In₃B₂As₅ (Imm2); r2SCAN; energy of formation: 0.0 eV per atom
Ba₂Zn₄AlGaSn₂ (Amm2); PBEsol; energy of formation: -0.4 eV per atom
CoAsS (cobalt sulfarsenide) (Pmn2₁); RPA@r2SCAN; energy of formation: -0.5 eV per atom
In₄P₂AsSb (P4̄2m); PET-OMAD-S (machine-learned potential); energy of formation: -0.1 eV per atom
NaSi (sodium silicide) (P3m1); LDA; energy of formation: 0.0 eV per atom
Hf₃TaSe₆Te₂ (P2/m); MS-B86bl (remark: doubtful: it includes the strain energy of another functional's geometry); energy of formation: -1.0 eV per atom
Hg4S2SeTe (R3m); PET-MAD-S 1.6 (machine-learned potential); energy of formation: -0.2 eV per atom
Na₂HfI₆ (R3̄); r2SCAN+D3(BJ); energy of formation: -1.5 eV per atom
Au₃VSe₄ (P4̄3m); WC; energy of formation: -0.2 eV per atom
Ge3ScGaTe6 (R3m); r2SCAN+rVV10; energy of formation: -0.4 eV per atom
CePdBi (P6₃/mmc); PET-OMat-S (machine-learned potential); energy of formation: -0.7 eV per atom
ZrAlGe (P6̄2m); PET-OMat-S (machine-learned potential); energy of formation: -0.5 eV per atom
ZrWB₄ (Immm); PET-OMat-S (machine-learned potential); energy of formation: -0.5 eV per atom
Ti₃N₄ (titanium(IV) nitride) (R3̄m); HSE06; energy of formation: -1.4 eV per atom
AgMnAlTe₃ (P1); MS-PBEl (remark: doubtful: it includes the strain energy of another functional's geometry); energy of formation: -0.4 eV per atom
Mo₂TiS₃Se₃ (R3); r2SCAN+rVV10; energy of formation: -0.9 eV per atom